First-principles data

Within r2SCAN+rVV10, the reaction O(surface) + 2 HF(g) → 2 F(surface) + H2O(g) on fluorinated (110) surface of rutile SnO2, with initial terminal and bridging F coverages of 4.7 and 4.7 nm⁻², respectively, after substituting 2 F for each of 2.3 O per nm² (1.29 nm² cell) (remark: not checked against measurements; a rebuilt layer, which a real surface needn't reach; sensitive to the slab's thickness) is found to have an integral reaction energy at this coverage, averaged from zero coverage of -0.23 eV and a coverage-averaged reaction energy, 1.6 nm⁻² → this coverage of -0.49 eV.

Within DFT-r2SCAN, an O atom (bonded to 2 In, 1 Ga and 1 Zn; 3.71 Å from the defect) at interstitial H (charge -1; as H on metal; nearest metals In at 1.9 Å, In at 1.9 Å, In at 2.9 Å, Zn at 3.3 Å and Ga at 3.4 Å) in amorphous 2:1:1 indium-gallium-zinc oxide (remark: such values missed their lab check; a learned potential made the glass; usually not the lowest form at this charge) is found to have a ¹⁷O QCC (C_Q) of 3.10 MHz and an asymmetry parameter η of the electric field gradient tensor of 0.07.

Within HSE06-D3//r2SCAN+rVV10, SiMe3(OMe) adsorbed on α-cristobalite SiO2(101) with 2.4 OSiMe3 and 2.4 OH per nm² (coverage 0.61 per nm², intact) (remark: not checked against measurements; distant slab atoms move, so it may depend on the cell's size; one of several forms of this termination) is found to have an Ead (negative values indicate attraction to the surface) of -0.67 eV.

Within r2SCAN+rVV10, w-AlN (stress-free, lowest unconstrained path found for polarization reversal in 48 formula units) (remark: not checked against measurements) is found to have a ferroelectric switching barrier of 95.0 meV per formula unit.